Computed values

PBEsol run on Mg4Te3Se [Pm-3m] finished: energy of mixing ΔE_mix (reference states: MgSe and MgTe, both in space group Fm-3m) = 37.01 meV per atom
HSE06 run on tetragonal ordered MgTe0.5Se0.5 [#123] (remark: doubtful: it includes the strain energy of another functional's geometry) finished: energy of mixing ΔE_mix (reference states: MgSe and MgTe, both in space group Fm-3m) = 57.18 meV per atom